Calculated properties

Compound; System; Method; Remark; Result
amorphous In-Ga oxide (In:Ga = 2:1); O atom (neighbours Ga at 1.90 Å (which has 5 O), Ga at 1.98 Å (6 O), In at 2.25 Å (6 O), In at 2.29 Å (6 O)), defect-free, quenched sample 2, 1 eV broadening, energy scale calibrated to ZnO's measured peak; r2SCAN with a full core hole; "such values missed their lab check; a learned potential made the glass"; "onset energy of the oxygen K-edge NEXAFS spectrum at the 0.25 Mb level 532.47 eV; centroid energy of the O K-edge absorption spectrum between 528 and 548 eV 538.65 eV; energy of the 1st of 2 peaks in the oxygen K-edge X-ray absorption spectrum 534.8 eV; energy position of oxygen K-edge XANES peak 2 of 2 539.3 eV"
amorphous Ga-Zn mixed oxide with a molar Ga-to-Zn ratio of 5:1; O atom (neighbours Ga at 1.82 Å (which has 4 O), Ga at 1.92 Å (5 O), Ga at 1.98 Å (5 O)), defect-free, melt-quenched sample 6, broadened by 1 eV, energy scale aligned to the experimental peak of ZnO; r2SCAN with a full core hole; "such values missed their lab check; a learned potential made the glass"; "onset energy of the oxygen K-edge NEXAFS spectrum at the 0.25 Mb level 532.60 eV; centroid energy of the O K-edge absorption spectrum between 528 and 548 eV 538.83 eV; energy of the 1st of 3 peaks in the oxygen K-edge X-ray absorption spectrum 534.3 eV; energy position of oxygen K-edge XANES peak 2 of 3 539.5 eV; photon energy at the 3rd of 3 O K-edge absorption maxima 542.9 eV"
amorphous In-Ga-Zn-O (In:Ga:Zn = 2:1:1); O atom (of those within 4 Å) whose 1s level changes most at an O vacancy (charge 0); r2SCAN with half a core hole; "such values missed their lab check; a learned potential made the glass; some sites may ionize in a larger cell; some sites include a lasting rearrangement of the glass"; "3-site average of the K-shell photoabsorption threshold Eth of O in 3-fold In coordination (0.25 Mb crossing, 1 eV smearing, calibrated to the experimental ZnO peak position) 530.85 eV; site-averaged oxygen K-edge X-ray absorption onset for the 3 atoms bound to 3 indium and 1 zinc (taken at 0.25 Mb after 1 eV broadening and calibration to the experimental peak of ZnO) 531.17 eV; 3-site average of the K-shell photoabsorption threshold Eth of O in 4-fold In coordination (0.25 Mb crossing, 1 eV smearing, calibrated to the experimental ZnO peak position) 531.08 eV; site-averaged O K-edge XANES onset energy (3 sites with 1 In, 1 Ga, and 2 Zn nearest neighbors, 0.25 Mb cross-section criterion, 1 eV broadening, energy scale aligned with the measured ZnO peak) 531.68 eV; O K-edge XAS centroid (528–548 eV, 1 eV broadening, calibrated to the measured ZnO peak, averaged over 33 sites) 538.55 eV"
amorphous In-Ga oxide (In:Ga = 1:5); random O atom, defect-free; r2SCAN with a full core hole; "such values missed their lab check; a learned potential made the glass"; "mean of 64 site-resolved O K-edge NEXAFS onsets (threshold of 0.25 Mb, spectra broadened by 1 eV and calibrated to the experimental peak of ZnO) 532.60 eV; minimum O K-edge absorption onset over 64 sites (cross-section threshold 0.25 Mb, 1 eV broadening, calibrated to the measured ZnO peak) 530.98 eV; highest site-resolved O K-edge NEXAFS onset (64 sites, threshold of 0.25 Mb, spectra broadened by 1 eV and calibrated to the experimental peak of ZnO) 533.24 eV; 1σ width of the distribution of O K-edge absorption onset energies over 64 sites 0.46 eV; 37-site average of the K-shell photoabsorption threshold Eth of O in 3-fold Ga coordination (0.25 Mb crossing, 1 eV smearing, calibrated to the experimental ZnO peak position) 532.79 eV; site-averaged oxygen K-edge X-ray absorption onset for the 21 atoms bound to 1 indium and 2 gallium (taken at 0.25 Mb after 1 eV broadening and calibration to the experimental peak of ZnO) 532.37 eV"
amorphous In-Ga-Zn-O (In:Ga:Zn = 3:1:2); O atom (of those within 4 Å) whose 1s level changes most at an O vacancy (charge 0); r2SCAN with a full core hole; "such values missed their lab check; a learned potential made the glass; some sites may ionize in a larger cell; some sites include a lasting rearrangement of the glass"; "mean of 24 site-resolved O K-edge NEXAFS onsets (threshold of 0.25 Mb, spectra broadened by 1 eV and calibrated to the experimental peak of ZnO) 531.59 eV; minimum O K-edge absorption onset over 24 sites (cross-section threshold 0.25 Mb, 1 eV broadening, calibrated to the measured ZnO peak) 530.67 eV; highest site-resolved O K-edge NEXAFS onset (24 sites, threshold of 0.25 Mb, spectra broadened by 1 eV and calibrated to the experimental peak of ZnO) 532.60 eV; 1σ width of the distribution of O K-edge absorption onset energies over 24 sites 0.50 eV; site-averaged oxygen K-edge X-ray absorption onset for the 5 atoms bound to 3 indium and 1 zinc (taken at 0.25 Mb after 1 eV broadening and calibration to the experimental peak of ZnO) 531.20 eV; site-averaged O K-edge XANES onset energy (5 sites with 1 In, 1 Ga, and 2 Zn nearest neighbors, 0.25 Mb cross-section criterion, 1 eV broadening, energy scale aligned with the measured ZnO peak) 531.76 eV"
amorphous Ga-Zn mixed oxide with a molar Ga-to-Zn ratio of 1:5; "O atom (of a hydroxyl; neighbours Ga at 1.93 Å (which has 4 O), Zn at 2.07 Å (4 O), Zn at 2.31 Å (5 O); H at 0.969 Å; 0.97 Å from the defect) at interstitial H (charge +1; as a hydroxyl; nearest metals Ga at 2.5 Å, Zn at 2.6 Å, Zn at 2.9 Å, Zn at 2.9 Å and Zn at 3.0 Å), spectrum broadened by 1 eV, photon energies calibrated using the experimental ZnO peak"; r2SCAN with a full core hole; "such values missed their lab check; a learned potential made the glass"; "onset energy of the oxygen K-edge NEXAFS spectrum at the 0.25 Mb level 533.86 eV; centroid energy of the O K-edge absorption spectrum between 528 and 548 eV 539.40 eV; energy of the 1st of 2 peaks in the oxygen K-edge X-ray absorption spectrum 535.8 eV; energy position of oxygen K-edge XANES peak 2 of 2 541.3 eV"
amorphous Ga-Zn mixed oxide with a molar Ga-to-Zn ratio of 1:1; mean spectrum of 8 random O atoms, defect-free, melt-quenched sample 5, broadened by 1 eV, energy scale aligned to the experimental peak of ZnO; r2SCAN with half a core hole; "such values missed their lab check; a learned potential made the glass"; "onset energy of the oxygen K-edge NEXAFS spectrum at the 0.25 Mb level 532.48 eV; centroid energy of the O K-edge absorption spectrum between 528 and 548 eV 539.17 eV; energy of the absorption maximum in the single-peaked O K-edge spectrum 537.3 eV"
amorphous In-Ga-Zn oxide (In:Ga:Zn = 1:4:1); "O atom (of a hydroxyl; neighbours Ga at 1.90 Å (which has 4 O), Ga at 2.05 Å (5 O); H at 0.984 Å; 0.98 Å from the defect) at interstitial H (charge +1; as a hydroxyl; nearest metals Ga at 2.4 Å, Ga at 2.4 Å, Ga at 2.8 Å, Zn at 3.0 Å and Ga at 3.1 Å), 1 eV broadening, energy scale calibrated to ZnO's measured peak"; LAK with a full core hole on r2SCAN geometries; "such values missed their lab check; a learned potential made the glass"; "onset energy of the oxygen K-edge NEXAFS spectrum at the 0.25 Mb level 534.06 eV; centroid energy of the O K-edge absorption spectrum between 528 and 548 eV 539.33 eV; energy of the absorption maximum in the single-peaked O K-edge spectrum 536.7 eV"
amorphous In-Zn mixed oxide with a molar In-to-Zn ratio of 1:3; "O atom (of a hydroxyl; neighbours Zn at 2.04 Å (which has 4 O), Zn at 2.05 Å (4 O), In at 2.21 Å (6 O); H at 1.005 Å; 1.01 Å from the defect) at interstitial H (charge +1; as a hydroxyl; nearest metals Zn at 2.3 Å, Zn at 2.4 Å, In at 2.7 Å, Zn at 2.9 Å and Zn at 3.2 Å), spectrum broadened by 1 eV, photon energies calibrated using the experimental ZnO peak"; LAK with a full core hole on r2SCAN geometries; "such values missed their lab check; a learned potential made the glass; includes a lasting rearrangement of the glass"; "onset energy of the oxygen K-edge NEXAFS spectrum at the 0.25 Mb level 533.44 eV; centroid energy of the O K-edge absorption spectrum between 528 and 548 eV 539.69 eV; energy of the 1st of 3 peaks in the oxygen K-edge X-ray absorption spectrum 537.6 eV; energy position of oxygen K-edge XANES peak 2 of 3 540.1 eV; photon energy at the 3rd of 3 O K-edge absorption maxima 547.3 eV"
amorphous In-Ga mixed oxide with a molar In-to-Ga ratio of 1:2; "O atom (neighbours Ga at 1.85 Å (which has 4 O), Ga at 1.98 Å (5 O), In at 2.13 Å (5 O); 3.13 Å from the defect) at an O vacancy (charge 0; the missing O was bonded to 4 In; nearest metals In at 1.9 Å, In at 2.1 Å, In at 2.2 Å, Ga at 3.3 Å and In at 3.6 Å), spectrum broadened by 1 eV, photon energies calibrated using the experimental ZnO peak"; LAK with a full core hole on r2SCAN geometries; "such values missed their lab check; a learned potential made the glass"; "onset energy of the oxygen K-edge NEXAFS spectrum at the 0.25 Mb level 531.93 eV; centroid energy of the O K-edge absorption spectrum between 528 and 548 eV 538.87 eV; energy of the 1st of 4 peaks in the oxygen K-edge X-ray absorption spectrum 533.3 eV; energy position of oxygen K-edge XANES peak 2 of 4 538.4 eV; photon energy at the 3rd of 4 O K-edge absorption maxima 542.6 eV; energy of the 4th of 4 peaks in the oxygen K-edge X-ray absorption spectrum 544.4 eV"
amorphous Ga2O3; "O atom (neighbours Ga at 1.83 Å (which has 4 O), Ga at 1.92 Å (4 O), Ga at 1.98 Å (5 O); 1.82 Å from the defect) at an O vacancy (charge +2; the missing O was bonded to 3 Ga; nearest metals Ga at 2.0 Å, Ga at 2.2 Å, Ga at 2.6 Å, Ga at 3.1 Å and Ga at 3.4 Å), 1 eV broadening, energy scale calibrated to ZnO's measured peak"; r2SCAN with a full core hole; "such values missed their lab check; a learned potential made the glass"; "onset energy of the oxygen K-edge NEXAFS spectrum at the 0.25 Mb level 532.60 eV; centroid energy of the O K-edge absorption spectrum between 528 and 548 eV 538.76 eV; energy of the 1st of 3 peaks in the oxygen K-edge X-ray absorption spectrum 534.1 eV; energy position of oxygen K-edge XANES peak 2 of 3 538.9 eV; photon energy at the 3rd of 3 O K-edge absorption maxima 545.8 eV"
amorphous In-Zn mixed oxide with a molar In-to-Zn ratio of 2:1; "O atom (of a hydroxyl; neighbours In at 2.21 Å (which has 6 O), In at 2.30 Å (5 O), In at 2.37 Å (6 O); H at 0.970 Å; 0.97 Å from the defect) at interstitial H (charge +1; as a hydroxyl; nearest metals In at 2.6 Å, In at 2.6 Å, In at 2.9 Å, In at 3.4 Å and In at 3.5 Å), spectrum broadened by 1 eV, photon energies calibrated using the experimental ZnO peak"; r2SCAN with half a core hole; "such values missed their lab check; a learned potential made the glass"; "onset energy of the oxygen K-edge NEXAFS spectrum at the 0.25 Mb level 533.37 eV; centroid energy of the O K-edge absorption spectrum between 528 and 548 eV 539.76 eV; energy of the 1st of 4 peaks in the oxygen K-edge X-ray absorption spectrum 535.8 eV; energy position of oxygen K-edge XANES peak 2 of 4 540.2 eV; photon energy at the 3rd of 4 O K-edge absorption maxima 544.2 eV; energy of the 4th of 4 peaks in the oxygen K-edge X-ray absorption spectrum 547.2 eV"
amorphous In-Ga-Zn oxide (In:Ga:Zn = 1:2:1); O atom (neighbours Ga at 1.83 Å (which has 5 O), Ga at 1.89 Å (5 O), In at 2.24 Å (6 O)), defect-free, quenched sample 8, 1 eV broadening, energy scale calibrated to ZnO's measured peak; r2SCAN with half a core hole; "such values missed their lab check; a learned potential made the glass"; "onset energy of the oxygen K-edge NEXAFS spectrum at the 0.25 Mb level 532.50 eV; centroid energy of the O K-edge absorption spectrum between 528 and 548 eV 538.95 eV; energy of the 1st of 2 peaks in the oxygen K-edge X-ray absorption spectrum 534.7 eV; energy position of oxygen K-edge XANES peak 2 of 2 536.8 eV"
InGaZnO4 (amorphous, low density, 5.24 g/cm³); "O atom (neighbours Ga at 1.86 Å (which has 4 O), Ga at 2.02 Å (5 O), In at 2.24 Å (6 O), In at 2.37 Å (5 O); 3.37 Å from the defect) at an O vacancy (charge 0; the missing O was bonded to 2 Ga and 1 Zn; nearest metals Zn at 1.5 Å, Ga at 1.5 Å, Ga at 2.6 Å, In at 3.3 Å and In at 3.8 Å), spectrum broadened by 1 eV, photon energies calibrated using the experimental ZnO peak"; r2SCAN with half a core hole; "such values missed their lab check; a learned potential made the glass; includes a lasting rearrangement of the glass"; "onset energy of the oxygen K-edge NEXAFS spectrum at the 0.25 Mb level 532.03 eV; centroid energy of the O K-edge absorption spectrum between 528 and 548 eV 539.06 eV; energy of the 1st of 3 peaks in the oxygen K-edge X-ray absorption spectrum 533.6 eV; energy position of oxygen K-edge XANES peak 2 of 3 537.9 eV; photon energy at the 3rd of 3 O K-edge absorption maxima 541.2 eV"
amorphous In-Zn mixed oxide with a molar In-to-Zn ratio of 5:1; O atom (neighbours Zn at 1.91 Å (which has 4 O), In at 2.11 Å (6 O), In at 2.15 Å (6 O)), defect-free melt-quenched model 5, after rearrangement to a lower-energy configuration, 1 eV broadening, energies calibrated against the measured peak of ZnO; r2SCAN with a full core hole; "such values missed their lab check; a learned potential made the glass"; "onset energy of the oxygen K-edge NEXAFS spectrum at the 0.25 Mb level 531.65 eV; centroid energy of the O K-edge absorption spectrum between 528 and 548 eV 538.18 eV; energy of the 1st of 3 peaks in the oxygen K-edge X-ray absorption spectrum 533.5 eV; energy position of oxygen K-edge XANES peak 2 of 3 537.5 eV; photon energy at the 3rd of 3 O K-edge absorption maxima 545.2 eV"
amorphous In-Ga-Zn oxide (In:Ga:Zn = 1:1:2); "O atom (neighbours Ga at 1.97 Å (which has 4 O), Ga at 1.98 Å (4 O), Zn at 1.99 Å (4 O), In at 2.31 Å (5 O); 1.99 Å from the defect) at an O vacancy (charge +2; the missing O was bonded to 1 Ga and 3 Zn; nearest metals Zn at 1.7 Å, Zn at 2.4 Å, Ga at 2.4 Å, Zn at 3.0 Å and Ga at 3.3 Å), 1 eV broadening, energy scale calibrated to ZnO's measured peak"; r2SCAN with half a core hole; "such values missed their lab check; a learned potential made the glass; includes a lasting rearrangement of the glass"; "onset energy of the oxygen K-edge NEXAFS spectrum at the 0.25 Mb level 531.90 eV; centroid energy of the O K-edge absorption spectrum between 528 and 548 eV 539.03 eV; energy of the 1st of 4 peaks in the oxygen K-edge X-ray absorption spectrum 534.8 eV; energy position of oxygen K-edge XANES peak 2 of 4 538.1 eV; photon energy at the 3rd of 4 O K-edge absorption maxima 541.7 eV; energy of the 4th of 4 peaks in the oxygen K-edge X-ray absorption spectrum 545.1 eV"
amorphous In-Zn mixed oxide with a molar In-to-Zn ratio of 1:1; O atom (of those within 4 Å) whose 1s level changes most at an O vacancy (charge 0); LAK with a full core hole on r2SCAN geometries; "such values missed their lab check; a learned potential made the glass; some sites may ionize in a larger cell; some sites aren't minima in HSE06; some sites include a lasting rearrangement of the glass"; "mean of 25 site-resolved O K-edge NEXAFS onsets (threshold of 0.25 Mb, spectra broadened by 1 eV and calibrated to the experimental peak of ZnO) 531.41 eV; minimum O K-edge absorption onset over 25 sites (cross-section threshold 0.25 Mb, 1 eV broadening, calibrated to the measured ZnO peak) 530.75 eV; highest site-resolved O K-edge NEXAFS onset (25 sites, threshold of 0.25 Mb, spectra broadened by 1 eV and calibrated to the experimental peak of ZnO) 532.30 eV; 1σ width of the distribution of O K-edge absorption onset energies over 25 sites 0.38 eV; site-averaged oxygen K-edge X-ray absorption onset for the 10 atoms bound to 2 indium and 2 zinc (taken at 0.25 Mb after 1 eV broadening and calibration to the experimental peak of ZnO) 531.32 eV; site-averaged oxygen K-edge X-ray absorption onset for the 3 atoms bound to 3 indium and 1 zinc (taken at 0.25 Mb after 1 eV broadening and calibration to the experimental peak of ZnO) 531.64 eV"
amorphous In-Ga-Zn-O (In:Ga:Zn = 2:1:3); "O atom (of a hydroxyl; neighbours In at 2.16 Å (which has 6 O), In at 2.22 Å (5 O), Zn at 2.28 Å (5 O); H at 0.964 Å; 0.96 Å from the defect) at interstitial H (charge +1; as a hydroxyl; nearest metals In at 2.7 Å, In at 2.8 Å, Zn at 2.8 Å, Zn at 2.8 Å and Ga at 3.1 Å), spectrum broadened by 1 eV, photon energies calibrated using the experimental ZnO peak"; r2SCAN with half a core hole; "such values missed their lab check; a learned potential made the glass; includes a lasting rearrangement of the glass"; "onset energy of the oxygen K-edge NEXAFS spectrum at the 0.25 Mb level 533.38 eV; centroid energy of the O K-edge absorption spectrum between 528 and 548 eV 540.01 eV; energy of the 1st of 2 peaks in the oxygen K-edge X-ray absorption spectrum 536.0 eV; energy position of oxygen K-edge XANES peak 2 of 2 539.9 eV"
amorphous Ga-Zn oxide (Ga:Zn = 2:1); "O atom (neighbours Ga at 1.87 Å (which has 3 O), Ga at 1.88 Å (5 O), Ga at 1.98 Å (5 O); 3.06 Å from the defect) at an O vacancy (charge 0; the missing O was bonded to 3 Ga; nearest metals Ga at 1.4 Å, Ga at 1.6 Å, Ga at 2.0 Å, Zn at 3.4 Å and Ga at 3.5 Å), 1 eV broadening, energy scale calibrated to ZnO's measured peak"; r2SCAN with a full core hole; "such values missed their lab check; a learned potential made the glass"; "onset energy of the oxygen K-edge NEXAFS spectrum at the 0.25 Mb level 531.91 eV; centroid energy of the O K-edge absorption spectrum between 528 and 548 eV 539.09 eV; energy of the 1st of 5 peaks in the oxygen K-edge X-ray absorption spectrum 533.8 eV; energy position of oxygen K-edge XANES peak 2 of 5 536.5 eV; photon energy at the 3rd of 5 O K-edge absorption maxima 538.3 eV; energy of the 4th of 5 peaks in the oxygen K-edge X-ray absorption spectrum 540.7 eV"
amorphous In-Ga-Zn-O (In:Ga:Zn = 3:1:1); O atom (neighbours In at 2.04 Å (which has 4 O), In at 2.05 Å (6 O), In at 2.10 Å (5 O)), defect-free, melt-quenched sample 6, broadened by 1 eV, energy scale aligned to the experimental peak of ZnO; r2SCAN with a full core hole; "such values missed their lab check; a learned potential made the glass"; "onset energy of the oxygen K-edge NEXAFS spectrum at the 0.25 Mb level 531.74 eV; centroid energy of the O K-edge absorption spectrum between 528 and 548 eV 538.32 eV; energy of the 1st of 3 peaks in the oxygen K-edge X-ray absorption spectrum 533.3 eV; energy position of oxygen K-edge XANES peak 2 of 3 538.0 eV; photon energy at the 3rd of 3 O K-edge absorption maxima 547.1 eV"
amorphous In-Ga-Zn-O (In:Ga:Zn = 5:1:6); O atom (neighbours In at 2.08 Å (which has 5 O), In at 2.21 Å (5 O), Zn at 2.22 Å (6 O), In at 2.40 Å (5 O)), defect-free, melt-quenched sample 7, broadened by 1 eV, energy scale aligned to the experimental peak of ZnO; r2SCAN with a full core hole; "such values missed their lab check; a learned potential made the glass"; "onset energy of the oxygen K-edge NEXAFS spectrum at the 0.25 Mb level 531.16 eV; centroid energy of the O K-edge absorption spectrum between 528 and 548 eV 537.92 eV; energy of the 1st of 3 peaks in the oxygen K-edge X-ray absorption spectrum 532.7 eV; energy position of oxygen K-edge XANES peak 2 of 3 534.9 eV; photon energy at the 3rd of 3 O K-edge absorption maxima 537.5 eV"
amorphous In-Ga-Zn-O (In:Ga:Zn = 5:1:3); O atom (neighbours Ga at 1.85 Å (which has 4 O), In at 2.15 Å (6 O), In at 2.20 Å (5 O)), defect-free, melt-quenched sample 5, broadened by 1 eV, energy scale aligned to the experimental peak of ZnO; LAK with a full core hole on r2SCAN geometries; "such values missed their lab check; a learned potential made the glass"; "onset energy of the oxygen K-edge NEXAFS spectrum at the 0.25 Mb level 531.67 eV; centroid energy of the O K-edge absorption spectrum between 528 and 548 eV 538.18 eV; energy of the 1st of 2 peaks in the oxygen K-edge X-ray absorption spectrum 533.6 eV; energy position of oxygen K-edge XANES peak 2 of 2 536.8 eV"
amorphous In-Zn mixed oxide with a molar In-to-Zn ratio of 1:2; O atom (neighbours Zn at 2.04 Å (which has 4 O), In at 2.11 Å (5 O), In at 2.19 Å (5 O), In at 2.33 Å (6 O)), defect-free, melt-quenched sample 2, broadened by 1 eV, energy scale aligned to the experimental peak of ZnO; r2SCAN with half a core hole; "such values missed their lab check; a learned potential made the glass"; "onset energy of the oxygen K-edge NEXAFS spectrum at the 0.25 Mb level 531.38 eV; centroid energy of the O K-edge absorption spectrum between 528 and 548 eV 538.26 eV; energy of the 1st of 2 peaks in the oxygen K-edge X-ray absorption spectrum 533.7 eV; energy position of oxygen K-edge XANES peak 2 of 2 537.7 eV"
amorphous Ga-Zn oxide (Ga:Zn = 1:2); "O atom (neighbours Zn at 1.95 Å (which has 4 O), Zn at 1.98 Å (3 O), Ga at 2.00 Å (4 O), Zn at 2.10 Å (4 O); 2.28 Å from the defect) at an O vacancy (charge 0; the missing O was bonded to 2 Ga and 2 Zn; nearest metals Ga at 1.5 Å, Zn at 1.5 Å, Ga at 1.9 Å, Zn at 2.9 Å and Ga at 3.5 Å), 1 eV broadening, energy scale calibrated to ZnO's measured peak"; r2SCAN with half a core hole; "such values missed their lab check; a learned potential made the glass"; "onset energy of the oxygen K-edge NEXAFS spectrum at the 0.25 Mb level 530.99 eV; centroid energy of the O K-edge absorption spectrum between 528 and 548 eV 538.78 eV; energy of the 1st of 2 peaks in the oxygen K-edge X-ray absorption spectrum 536.7 eV; energy position of oxygen K-edge XANES peak 2 of 2 542.6 eV"